1. zirconium cobalt nickel germanide Zr4CoNi3Ge4 (#121): PET-OMat-S (machine-learned potential) formation energy per atom -0.72 eV atom⁻¹
2. titanium ruthenium bismuth oxide TiRuBi2O8 (#38): r²SCAN formation energy per atom -1.67 eV atom⁻¹
3. intermetallic Ta2VFe3 (#166): SevenNet-0 (machine-learned potential) formation energy per atom -0.28 eV atom⁻¹
4. indium aluminum phosphide In4AlP5 (#119): r2SCAN+D3(BJ) (remark: doubtful: it includes the strain energy of another functional's geometry) formation energy per atom -0.42 eV atom⁻¹
5. C5H8BrIN2OTe (#2): r2SCAN+D3(BJ) formation energy per atom -0.29 eV atom⁻¹
6. Co2Ni3 (C2/m): MACE-MPA-0 (machine-learned potential) formation energy per atom -0.01 eV atom⁻¹
7. ZnMg4S4Se (#160): r²SCAN formation energy per atom -1.49 eV atom⁻¹
8. Ti3NbC2N2 (R3m): PET-OMat-S (machine-learned potential) formation energy per atom -1.20 eV atom⁻¹
9. C3H9ClPb (#11): PBEsol+D3(BJ) (remark: doubtful: it includes the strain energy of another functional's geometry) formation energy per atom -0.14 eV atom⁻¹
10. Hg4SSe2Te (P-4m2): GGA-PBEsol formation energy per atom -0.17 eV atom⁻¹
11. MnFe5CoGe (P2/m), P2/m order with 29% unlike pairs: HSE (remark: doubtful: it includes the strain energy of another functional's geometry) formation energy per atom 0.10 eV atom⁻¹
12. Ti3HfC2N2 (#166): PET-OMat-S (machine-learned potential) formation energy per atom -1.34 eV atom⁻¹
13. InB3P4 (#8): GGA-PBEsol formation energy per atom 0.12 eV atom⁻¹
14. strontium lanthanum hafnium oxide SrLa2HfO6 (#148): LAK formation energy per atom -3.70 eV atom⁻¹
15. Hf4C3Se (Cmmm): HSE (remark: doubtful: it includes the strain energy of another functional's geometry) formation energy per atom -1.00 eV atom⁻¹
16. Ga2Pd2RhIrHf2 (#115): r2SCAN-L (remark: doubtful: it includes the strain energy of another functional's geometry) formation energy per atom -0.75 eV atom⁻¹
17. intermetallic Ru3Pd3Al5Ga (#35): r²SCAN formation energy per atom -0.85 eV atom⁻¹
18. ZnHg5S2Te4 (P3m1): PET-OMat-S (machine-learned potential) formation energy per atom -0.17 eV atom⁻¹
19. BaAl2TiO6 (R3), R3 order with 67% unlike pairs: GGA-PBEsol formation energy per atom -3.08 eV atom⁻¹
20. platinum ruthenium fluoride PtRuF6 (#149): DFT-LDA (remark: doubtful: it includes the strain energy of another functional's geometry) formation energy per atom -1.63 eV atom⁻¹
21. CuBiSrS2Se (#63): PET-OMat-S (machine-learned potential) formation energy per atom -0.87 eV atom⁻¹
22. Hf3ScC2Te2 (#164), P-3m1 ordered phase, 0% dissimilar pairs: r²SCAN formation energy per atom -1.01 eV atom⁻¹
23. Cd5S3Se2 (#8): r²SCAN formation energy per atom -0.77 eV atom⁻¹
24. tantalum vanadium germanide TaVGe (#189): r²SCAN (remark: doubtful) formation energy per atom -0.43 eV atom⁻¹
25. Ta2Li2Se3S (#156): GGA-PBEsol formation energy per atom -1.13 eV atom⁻¹
26. strontium zirconium tantalum oxide Sr2ZrTaO6 (#225): MACE-MPA-0 (machine-learned potential) formation energy per atom -3.19 eV atom⁻¹
27. intermetallic Mn2Ir4TlAl (#123): HSE (remark: not the ground state; doubtful: it includes the strain energy of another functional's geometry) formation energy per atom -0.31 eV atom⁻¹
28. PbLaO2Br (#107): r²SCAN formation energy per atom -2.57 eV atom⁻¹
29. 1T''-VTe2 (#12): rev-vdW-DF2 formation energy per atom -0.33 eV atom⁻¹
30. tin sulfide Sn5S6 (#12): r²SCAN formation energy per atom -0.40 eV atom⁻¹
31. zirconium niobium silicide ZrNbSi (#189): GGA-PBEsol formation energy per atom -0.72 eV atom⁻¹
32. manganese germanide Mn2Ge (#189): r²SCAN (remark: doubtful: it includes the strain energy of another functional's geometry) formation energy per atom -0.16 eV atom⁻¹